{"compound": "orthorhombic Fe3Co4NiB4", "space_group": "Cmm2, no. 35", "system": "neutral iron on the cobalt site (next to 4 B, 3 Co, 5 Fe and 3 Ni), 36-atom host supercell, chemical potentials taken from the elemental phases", "method": "r²SCAN+rVV10", "energy of formation [eV]": -0.06}
{"compound": "rhombohedral RuAgBi2O6", "space_group": "R3, no. 146", "system": "neutral interstitial fluorine, 30-atom host supercell, chemical potentials taken from the elemental phases", "method": "N12", "remark": "doubtful: it includes the strain energy of another functional's geometry", "energy of formation [eV]": -1.57}
{"compound": "rhombohedral LaYPS", "space_group": "R3m, no. 160", "system": "neutral sulfur vacancy, 52-atom host supercell, chemical potentials taken from the elemental phases", "method": "DFT-HSE06", "remark": "doubtful: it includes the strain energy of another functional's geometry", "energy of formation [eV]": 4.82}
{"compound": "orthorhombic Nb12PtSn3", "space_group": "Pmmm, no. 47", "system": "neutral tin vacancy (site 1 of 2), 32-atom host supercell, chemical potentials taken from the elemental phases", "method": "DFT-PBEsol", "energy of formation [eV]": 4.73}
{"compound": "In2Ga2PAs3", "space_group": "Pm", "system": "neutral F interstitial, 32-atom cell, from the pure elements", "method": "DFT (LDA)", "remark": "doubtful: it includes the strain energy of another functional's geometry", "energy of formation [eV]": -2.40}
{"compound": "B5PAs3Sb", "space_group": "R3m", "system": "neutral Li interstitial, 40-atom cell, from the pure elements", "method": "DFT-PBEsol", "energy of formation [eV]": 1.06}
{"compound": "trigonal SnGe3C2", "space_group": "P3m1, no. 156", "system": "neutral germanium vacancy (site 1 of 3), 24-atom host supercell, chemical potentials taken from the elemental phases", "method": "DFT-PBEsol", "energy of formation [eV]": 0.26}
{"compound": "monoclinic Ta2Nb2As5P3", "space_group": "Cm, no. 8", "system": "neutral arsenic on the tantalum site (next to 4 As, 1 Nb, 4 P and 2 Ta), 36-atom host supercell, chemical potentials taken from the elemental phases", "method": "DFT (LDA)", "remark": "doubtful: it includes the strain energy of another functional's geometry", "energy of formation [eV]": 3.92}
{"compound": "orthorhombic Mg2Zn5Te7", "space_group": "Imm2, no. 44", "system": "neutral tellurium vacancy (site 2 of 4), 28-atom host supercell, chemical potentials taken from the elemental phases", "method": "r²SCAN+D3(BJ)-ATM", "energy of formation [eV]": 3.63}
{"compound": "monoclinic Cd3Ga2GeO8", "space_group": "Cm, no. 8", "system": "neutral cadmium vacancy (site 2 of 3), 28-atom host supercell, chemical potentials taken from the elemental phases", "method": "DFT (LDA)", "remark": "doubtful: it includes the strain energy of another functional's geometry", "energy of formation [eV]": 4.67}
{"compound": "triclinic Fe4CoNi7", "space_group": "P-1, no. 2", "system": "neutral nickel vacancy (site 3 of 4), 24-atom host supercell, chemical potentials taken from the elemental phases", "method": "PET-OMat-S (machine-learned potential)", "energy of formation [eV]": 1.82}
{"compound": "NbW2MoCo8", "space_group": "P-4m2", "system": "neutral Co vacancy (site 2 of 2), 24-atom cell, from the pure elements", "method": "BEEF-vdW", "remark": "doubtful: it includes the strain energy of another functional's geometry", "energy of formation [eV]": 1.73}
{"compound": "monoclinic Ga4Al3N3P4", "space_group": "Cm, no. 8", "system": "neutral aluminum vacancy (next to 1 N), 42-atom host supercell, chemical potentials taken from the elemental phases", "method": "r²SCAN+D4", "remark": "doubtful: it includes the strain energy of another functional's geometry", "energy of formation [eV]": 4.09}
{"compound": "Cs2CuAuI6", "space_group": "I4/mmm", "system": "neutral I vacancy (6-fold site), 30-atom cell, from the pure elements", "method": "r²SCAN+D4", "remark": "doubtful: it includes the strain energy of another functional's geometry", "energy of formation [eV]": 1.10}
{"compound": "tetragonal HfZrAu2", "space_group": "P4mm, no. 99", "system": "neutral hafnium on the zirconium site, 32-atom host supercell, chemical potentials taken from the elemental phases", "method": "MACE-MPA-0 (machine-learned potential)", "energy of formation [eV]": -0.08}
{"compound": "Sb2STe2", "system": "neutral S vacancy (6-fold site) in a sheet, 40-atom cell, from the pure elements", "method": "rSCAN", "remark": "doubtful: it includes the strain energy of another functional's geometry", "energy of formation [eV]": 1.30}
{"compound": "orthorhombic Ba2ZnSe3", "space_group": "Pnma, no. 62", "system": "neutral selenium vacancy (site 3 of 3), 48-atom host supercell, chemical potentials taken from the elemental phases", "method": "DFT-r2SCAN", "energy of formation [eV]": 3.89}
{"compound": "orthorhombic W2TiMoSe8", "space_group": "Pmm2, no. 25", "system": "neutral selenium interstitial, 24-atom host supercell, chemical potentials taken from the elemental phases", "method": "DFT-HSE06", "remark": "doubtful: it includes the strain energy of another functional's geometry", "energy of formation [eV]": 3.03}
{"compound": "rhombohedral Ti2RhC", "space_group": "R-3m, no. 166", "system": "neutral rhodium vacancy, 28-atom host supercell, chemical potentials taken from the elemental phases", "method": "DFT-PBEsol", "energy of formation [eV]": 2.49}
{"compound": "monoclinic Ag3BrI2", "space_group": "Cm, no. 8", "system": "neutral bromine vacancy, 30-atom host supercell, chemical potentials taken from the elemental phases", "method": "DFT (LDA)", "energy of formation [eV]": 2.53}
{"compound": "ScAg8Zn4", "space_group": "C2/m", "system": "neutral Zn-on-Ag antisite (14-fold site), 26-atom cell, from the pure elements", "method": "DFT-PBEsol", "energy of formation [eV]": 0.00}
{"compound": "hexagonal SrAu2In", "space_group": "P6_3/mmc, no. 194", "system": "neutral interstitial hydrogen, 32-atom host supercell, chemical potentials taken from the elemental phases", "method": "DFT-HSE06", "remark": "doubtful: it includes the strain energy of another functional's geometry", "energy of formation [eV]": -0.12}
{"compound": "LaCuAuGe2", "space_group": "I-4m2", "system": "neutral La interstitial, 25-atom cell, from the pure elements", "method": "DFT-r2SCAN", "energy of formation [eV]": 3.61}
{"compound": "tetragonal Sc2Cu2Bi", "space_group": "P4/mbm, no. 127", "system": "neutral interstitial nitrogen, 30-atom host supercell, chemical potentials taken from the elemental phases", "method": "r²SCAN+SOC", "remark": "doubtful: it includes the strain energy of another functional's geometry", "energy of formation [eV]": -1.93}